Computed values

WC run on Cr3Mn3Pt2 (P-6m2) finished: density of states within about 0.2 eV of the Fermi energy = 1.014 states/eV per atom
r2SCAN run on MnFeNi4Pt2 (P-4m2) finished: density of states within about 0.2 eV of the Fermi energy = 0.439 states/eV per atom, degree of spin polarisation around E_F = -36.19 %, highest spin moment of any atom = 3.849 μ_B